DFT results

O3 adsorbed on bare Co(0001), coverage 1.19 per nm², intact by vdW-DF2 (remark: at best metastable, as a reacted form is lower in r2SCAN+rVV10) => shortest adsorbate–surface O–Co distance 1.86 Å